Within PBEsol, the monoclinic ordered Ba₀.₇₅Sr₀.₂₅(1 0 0) surface [C2/m] (film thickness 9.2 Å) is found to have a N(E) within ~0.2 eV of E_F of 1.609 states/eV per atom.
monoclinic Sn₃SiSeO₇ [C2] was studied in r²SCAN, where its m_h* (harmonic average over directions) equals 1.532 m_0.
orthorhombic Zr₃Ti₅Au₂Ag₂ [Imm2] was studied in PBEsol, where its mean atomic volume equals 18.1 A^3/atom.
the trigonal ScAgSe₂(101̄0) surface [P3̄m1] (film thickness 13.4 Å) was studied in LDA, where its E_vac − E_VBM equals 5.65 eV.
Re substituting for Ta (site 1 of 2) in BiTaO4 [P-1] (1 in 4) was studied in r²SCAN, where its total spin moment m_s of the cell equals 2 Bohr magnetons and its highest spin magnetic moment among all atomic sites equals 0.989 Bohr magnetons.
hexagonal Ag₃Te [P6₃/mmc] was studied in WC, where its N(E) within ~0.2 eV of E_F equals 0.207 states/eV per atom.
Ir substituting for Mn in MnCo2Ge [Fm-3m] (25% Ir) was studied in WC, where its N(E) within ~0.4 eV of E_F equals 0.602 states/eV per atom, its spin polarization near the Fermi level equals 3.60 %, its total spin moment m_s of the cell equals 18.43 Bohr magnetons and its highest spin magnetic moment among all atomic sites equals 2.983 Bohr magnetons.
Within HISS, a neutral missing oxygen atom (VO) (site 2 of 8) in monoclinic CaLa₃Fe₄O₁₂ [Pm] (40-atom host supercell) is found to have a total spin moment m_s of the cell of 40 Bohr magnetons and a highest spin magnetic moment among all atomic sites of 4.227 Bohr magnetons.
A neutral Hf-on-Sc antisite in ScHfCu [I4mm] (27-atom cell) was studied in r²SCAN, where its mean outward displacement of first-shell atoms from the defect site equals -0.036 angstrom and its maximum displacement of a host atom from its unrelaxed position equals 0.117 angstrom.
Sc3ZnO [Pm-3m] was studied in r²SCAN+D3(BJ), where its N(E) within ~0.4 eV of E_F equals 0.425 states/eV per atom.
the orthorhombic YPt₄Ge(0 0 1) surface [Pmma] (film thickness 20.5 Å) was studied in HSE06, where its N(E) within ~0.2 eV of E_F equals 0.259 states/eV per atom.
Within AM05, tetragonal barium chromate (BaCrO₄) [I4₁/amd] (remark: doubtful) is found to have a m_h* (harmonic average over directions) of 6.223 m_0.
A slab cut parallel to the (010) plane of Pt₅In (thickness: approx. 12 Å) was studied in r²SCAN, where its theoretical electronic band gap equals 0.00 eV.
A neutral missing hafnium atom (VHf) (next to 5 Ge, 6 Hf and 4 Ti) in orthorhombic ordered Hf₂.₅Ti₂.₅Ge₃ [Amm2] (32-atom host supercell) was studied in r²SCAN, where its N(E) within ~0.4 eV of E_F equals 0.556 states/eV per atom.
A neutral carbon-on-nitrogen antisite defect (CN) in a sheet of CuC₄N₂H₄Cl₂ (supercell size: 26 atoms, reference: pure elements) was studied in WC (remark: doubtful: it includes the strain energy of another functional's geometry), where its E_f equals 0.94 eV.
Within PET-OMAD-S (machine-learned potential), barium at the lanthanum position (BaLa) in tetragonal LaIrAl₆ [P4/mmm] (site fraction 1/4) is found to have a substitution energy E_sub of 0.59 eV.
Within BEEF-vdW, the orthorhombic Au₆Cu₅(0 0 1) surface [Immm] (film thickness 17.8 Å) is found to have a work function of 5.08 eV.
the hexagonal TaNiSi(101̄0) surface [P6̄2m] (film thickness 21.2 Å) was studied in PBEsol, where its N(E) within ~0.2 eV of E_F equals 0.776 states/eV per atom.
Within HSE06, phosphorus at the oxygen position (PO) (site 2 of 2) in monoclinic palladium sulfate (PdSO₄) [C2/c] (site fraction 1/32) (remark: doubtful: it includes the strain energy of another functional's geometry) is found to have a substitution energy E_sub of 3.35 eV.
Within r²SCAN, the orthorhombic La₂OSe₂(1 1 0) surface [Cmc2₁] (film thickness 16.1 Å) is found to have an E_vac − E_VBM of 5.12 eV.
Within r²SCAN+rVV10, cubic Ta₃Mo [Fm3̄m] is found to have a N(E) within ~0.4 eV of E_F of 1.078 states/eV per atom.
Within PBEsol, a neutral oxygen interstitial (Oᵢ) in tetragonal BaAu₂O₂ [I4₁/amd] (supercell size: 30 atoms, reference: pure elements) is found to have an E_f of 0.04 eV.
Within PBEsol, orthorhombic PdW₁₅ [Cmmm] (middle impurity pair) is found to have a N(E) within ~0.4 eV of E_F of 0.579 states/eV per atom.
Within PBEsol+DMFT, orthorhombic HfCo₆Ga₅ [Cmmm] is found to have a maximum dynamically screened moment of a d shell in the paramagnetic state of 0.277 Bohr magnetons, a largest instantaneous d-electron local moment of 1.397 Bohr magnetons and a quasiparticle mass enhancement of 1.561.
Within r²SCAN+rVV10, rhombohedral CoNi₂CuAl₄ [R3̄m] is found to have a N(E) within ~0.4 eV of E_F of 0.357 states/eV per atom.
SrCa3Ge2O8 [Amm2] was studied in rigid-ion Morse (force field), where its VRH shear modulus G equals 74.23 GPa, its VRH-averaged elastic modulus E equals 191.7 GPa, its maximum zone-centre phonon frequency ω_max of the modelled cell equals 951.5 cm⁻¹, its energy relative to the composition-weighted average of Ca₂GeO₄ and Sr₂GeO₄ in their I4/mmm forms equals 12.26 meV per atom, its ν_H equals 0.291 and its longitudinal sound speed in the polycrystalline material equals 7.307 km/s.
Within PBEsol, gallium at the zinc position (GaZn) in tetragonal La₂FeZnC [P4/mmm] (site fraction 1/6) (remark: doubtful) is found to have a substitution energy E_sub of -0.49 eV.
Within PBEsol, a neutral missing iron atom (VFe) (site 4 of 6) in orthorhombic MnFe₁₄Zn [Cmmm] (32-atom host supercell) is found to have a N(E) within ~0.4 eV of E_F of 1.101 states/eV per atom, a spin polarization near the Fermi level of 22.74 %, a total spin moment m_s of the cell of 59.64 Bohr magnetons and a highest spin magnetic moment among all atomic sites of 2.378 Bohr magnetons.
In the lab, undoped TaTe4 (phase not stated) shows a band gap of 0 eV (metallic, no gap). Within HISS+SOC, Ag substituting for Ta in TaTe4 [C2/c] (1 in 6) is found to have a theoretical widest band gap in the vicinity of the Fermi level of 0.362 eV and a theoretical energy gap between occupied and unoccupied states of 0.362 eV.
A neutral In interstitial in In3PSb2 [P-3m1] (24-atom cell, from the pure elements) was studied in HSE06 (remark: doubtful: it includes the strain energy of another functional's geometry), where its E_f equals 1.08 eV.
Within PBEsol, the tetragonal CoPtCu(1 1 0) surface [P4mm] (film thickness 5.7 Å) is found to have a net magnetization of 0.70 μB/atom.
Within r²SCAN, the monoclinic Hf₂TiN₂(0 0 1) surface [C2/m] (film thickness 5.6 Å) is found to have a work function of 3.02 eV.